First-principles data

crystal, symmetry, system, functional, result, experimental value
(11-20)-oriented alpha-Ti surface, P63/mmc, 8.8 Å film, PBEsol, vacuum work function 2.62 eV, Ti (P63/mmc): work function = 4.33 eV (approximate)
PtPdNi2SiGe3, Pm, -, PBEsol, average nearest-neighbor distance around Ge (CN = 6) 2.480 Å; average nearest-neighbor distance around Si (CN = 6) 2.453 Å, -